{"formula": "AcRhSbO6", "sg": "P-31c", "xc": "r2SCAN", "E_hull [meV per atom]": 35}
{"formula": "KNa2AcI6", "sg": "R3", "xc": "r2SCAN+rVV10", "E_hull [meV per atom]": 59}
{"formula": "BaAg2AsS4", "sg": "I222", "xc": "r2SCAN+rVV10", "E_hull [meV per atom]": 95, "atomisation energy per atom [eV per atom]": 3.68}
{"formula": "CeAgBr4", "sg": "P2/m", "xc": "r2SCAN+rVV10", "E_hull [meV per atom]": 70}
{"formula": "Ca4RhSn", "sg": "C2/c", "xc": "r2SCAN", "E_hull [meV per atom]": 36, "atomisation energy per atom [eV per atom]": 3.36, "density of states at the Fermi level [per eV per atom]": 0.40, "bare Sommerfeld coefficient [mJ/(mol K²)]": 5.64}
{"formula": "K6OBr3", "sg": "R-3c", "xc": "r2SCAN+rVV10", "E_hull [meV per atom]": 18, "atomisation energy per atom [eV per atom]": 2.82, "density [g/cc]": 2.41}
{"formula": "Y5InSi2", "sg": "I4/mcm", "xc": "r2SCAN", "E_hull [meV per atom]": 0.0, "atomisation energy per atom [eV per atom]": 4.75, "density of states at the Fermi level [per eV per atom]": 0.57, "bare Sommerfeld coefficient [mJ/(mol K²)]": 10.72}
{"formula": "Cs3La2NpTe6", "sg": "C2/m", "xc": "r2SCAN+rVV10", "E_hull [meV per atom]": 1}
{"formula": "La6RuCl11", "sg": "C2/m", "xc": "r2SCAN+rVV10", "E_hull [meV per atom]": 0.0, "atomisation energy per atom [eV per atom]": 5.02, "density [g/cc]": 4.41}